Q: What does DD-PBE0 on HSE06 geometries give for a vacancy of Ga in InGaZnO4 in P2/m (Ga and Zn ordered in rows, charge -2, spin 1/2, about Cs symmetry, nucleus: In with 6 O at 2.09 to 2.25 Å, 4.81 Å from the atom with the most spin, mean of 2 alike) (remark: this charge is never the stable one; a lower, rearranged state exists; the state is in doubt; the isotropic part lacks core polarization)?
A: The isotropic ¹¹⁵In hyperfine coupling a is -9.29 MHz and the axial ¹¹⁵In hyperfine coupling b (A∥ = a + 2b) is 0.34 MHz.